Simulation summary

Task: estimate the r2SCAN result for LiMgAlIrO6 (space group C2).
Answer: computed least direct gap 0.82 eV

Task: estimate the r2SCAN+rVV10 result for Hf2NPS (space group No. 164).
Answer: volume 17.6 Å³/atom

Task: estimate the r2SCAN result for IrO6Sc2Sr (space group No. 4).
Answer: volume 11.8 Å³/atom

Task: estimate the r2SCAN+rVV10 result for ClIrLa (space group No. 164).
Answer: lowest plasma frequency of any direction 0.40 eV, highest plasma frequency of any direction 1.18 eV, root-mean-square Fermi velocity 1.95 10⁵ m/s, resistivity times mean free path 124.0 10⁻¹⁶ Ω m², resistivity times mean free path, along the best axis 86.1 10⁻¹⁶ Ω m² and spin polarisation of the current, negative for the minority spin 0.00 %

Task: estimate the r2SCAN result for zinc-blende ZnS (space group F-43m).
Answer: density 4.14 g/cm³, energy above competing phases -599 meV/atom and cohesive energy 3.19 eV/atom
In experiments on ZnS (F-43m), the density is 4.04 g/cm³ (blende, granular) and the cohesive energy is 3.17 eV per atom (β, 298 K).

Task: estimate the r2SCAN+U+rVV10 result for BiF6Mn (space group No. 12) (remark: the magnetic order is undecided).
Answer: net moment 0.50 μB/atom

Task: estimate the HSE06 result for AuKSe2 (space group No. 127).
Answer: computed band gap 1.59 eV

Q: What does r2SCAN give for the (10-1) surface of ordered Rb0.5Li0.5NO3 (space group No. 4)?
A: The surface energy is 0.06 J/m2.

Q: What does r2SCAN+rVV10 give for As6Br2CaHg3O18 (space group No. 2)?
A: The energy of formation is -1.36 eV/atom.

Q: What does PBEsol give for Fe4N (space group Cmce)?
A: The shear modulus is 75 GPa and the Young's modulus is 200 GPa.
Experiment gives Fe4N (γ', Pm-3m) a Young's modulus of 159 GPa.

Task: estimate the r2SCAN+U result for Na2Mn(SO4)2·2H2O (space group P21/c).
Answer: energy of formation -1.70 eV/atom
Experimentally, it has a formation enthalpy of -732.7 kcal/mol for Na2Mn(SO4)2(H2O)2 (298 K).

Q: What does r2SCAN give for GeMg3O5 (space group No. 129)?
A: The volume is 11.1 Å³/atom.